| Crystal | Space group | Case | Method | Remark | Result |
|---|---|---|---|---|---|
| Ba₂ZrTiO₆ | #225 | uniaxial strain ε = -0.5% along [001] | rigid-ion Morse (force field) | - | elastic strain energy 0.202 meV per atom; uniaxial stress (+ tensile, − compressive) -0.954 GPa |
| ordered Hf₀.₂₅Zr₀.₇₅O₂ | #115 | +2.25% (100) biaxial strain | DFT-PBEsol | - | elastic strain energy 9.227 meV per atom; mean in-plane stress σ_∥ (positive = tensile) 5.817 GPa |
| CoNbS₄ | - | two-dimensional (2D) nanosheet, uniaxially strained by +1% along a shortest lattice vector | MACE-MPA-0+D3(BJ) (machine-learned potential) | - | elastic strain energy 1.029 meV per atom; uniaxial membrane stress (negative in compression) 1.121 N/m |
| Ru₂Rh | #15 | +2.4% strain along the [001] axis, no transverse cell relaxation | PET-OMat-S (machine-learned potential) | - | elastic strain energy 11.10 meV per atom; uniaxial stress (+ tensile, − compressive) 10.60 GPa |
| L10 NiFe | P4/mmm | +2% biaxial strain in the (001) plane | DFT-PBEsol | doubtful | elastic strain energy 6.851 meV per atom |
| Mg₂CdZn₃O₆ | #8 | +1% (001) biaxial strain | DFT-PBEsol | - | elastic strain energy 0.579 meV per atom; mean in-plane stress σ_∥ (positive = tensile) 0.915 GPa |
| ordered Ge₀.₅Si₀.₅O₂ | #82 | -1.5% (110) biaxial strain | PET-OMat-S (machine-learned potential) | - | elastic strain energy 1.656 meV per atom; mean in-plane stress σ_∥ (positive = tensile) -1.106 GPa |
| Ga₃Al₃N₅P | #8 | biaxially strained by +3% in the (001) plane, cell otherwise fixed | DFT-PBEsol | - | elastic strain energy 23.87 meV per atom; mean in-plane stress σ_∥ (positive = tensile) 9.881 GPa |
| InGa₃P₃Sb | #25 | uniaxial strain ε = +1.2% along [100] | PET-OMat-S (machine-learned potential) | - | elastic strain energy 0.684 meV per atom; uniaxial stress (+ tensile, − compressive) 0.781 GPa |
| HfNb₄N₅ | #87 | applied [001]–[100] shear of +4.5% | PET-OMAD-S (machine-learned potential) | - | elastic strain energy 5.961 meV per atom; shear stress 3.770 GPa |
| W₅Mo₂ | #12 | biaxially strained by -2.4% in the (010) plane, cell otherwise fixed | EAM (force field) | - | elastic strain energy 41.77 meV per atom; mean in-plane stress σ_∥ (positive = tensile) -18.59 GPa |
| SnPt₃S₂Se₆ | - | two-dimensional (2D) nanosheet, uniaxially strained by +0.8% along a shortest lattice vector | DFT-PBE | - | elastic strain energy 0.539 meV per atom; uniaxial membrane stress (negative in compression) 0.565 N/m |